Computed values

compound  space group  case  theory  remark  substitution energy [eV]
ordered SnSe0.25Te0.75  P2/c, monoclinic  Sb_{Se} center, 1 out of 4  r2SCAN  doubtful: the cells may differ in a second way, such as a distortion that only some of them made, so their differences needn't come from the stated change  0.62
Ti2Bi  I4/mmm, tetragonal  Pb_{Bi} center, 1 out of 10  MS1  doubtful: it includes the strain energy of another functional's geometry  0.32
chalcopyrite copper indium ditelluride  -  Pb_{In} center, 1 out of 8  HSE06  doubtful: it includes the strain energy of another functional's geometry  1.18
ordered Sn0.1875Si0.8125  Pm, monoclinic  Bi_{Sn} center (site 2 of 3), 1 out of 6  HSE06  doubtful: it includes the strain energy of another functional's geometry  1.08